Calculated properties

## tetragonal GeO (P4/nmm)
rVV10 results
remark: doubtful
lattice constant a: 3.271 Å
mean distance from the O site to its 6 nearest neighbours: 2.353 Å

## tetragonal CaMgAu$_{2}$ (P4/mmm)
r2SCAN meta-GGA results
lattice constant a: 3.470 Å
lattice constant c: 6.827 Å
density: 9.261 g/cm³
mean distance to the nearest neighbour: 2.929 Å
shortest distance from Au to its first shell of neighbours: 2.864 Å
longest distance from Au to its first shell of neighbours: 3.470 Å

## TiNbRu2 (C2/m)
r2SCAN meta-GGA results
lattice constant a: 6.229 Å
lattice constant b: 6.231 Å
lattice constant c: 3.115 Å
density: 9.421 g/cm³
mean distance to the nearest neighbour: 2.697 Å
mean distance from Nb to its 8 nearest neighbours: 2.698 Å

## trigonal Co$_{5}$IrNi$_{3}$ (P31m)
r2SCAN meta-GGA results
lattice constant a: 4.342 Å
lattice constant c: 6.150 Å
density: 10.96 g/cm³
mean distance to the nearest neighbour: 2.472 Å

## hexagonal KLiS (P6$_{3}$/mmc)
HSE06 hybrid DFT results
lattice constant a: 4.182 Å
lattice constant c: 9.031 Å
density: 1.896 g/cm³
mean distance to the nearest neighbour: 2.712 Å

## triclinic Cs2SeSO5 (P1)
DFT (PBEsol) results
remark: doubtful
lattice constant a: 5.285 Å

## SrNiRuGe2 (I-4m2), +1.5% biaxial strain in the (001) plane
r2SCAN meta-GGA results
lattice constant a: 4.138 Å
lattice constant c: 10.95 Å
density: 6.954 g/cm³
mean distance to the nearest neighbour: 2.589 Å
shortest distance from Ru to its first shell of neighbours: 2.415 Å
longest distance from Ru to its first shell of neighbours: 2.415 Å

## monoclinic NaY$_{2}$AgSe$_{4}$ (P2/m), at a pressure of 2 GPa
r2SCAN meta-GGA results
lattice constant a: 7.023 Å
lattice constant b: 4.095 Å
lattice constant c: 7.080 Å
density: 5.419 g/cm³
mean distance to the nearest neighbour: 2.861 Å
shortest distance from Ag to its first shell of neighbours: 2.898 Å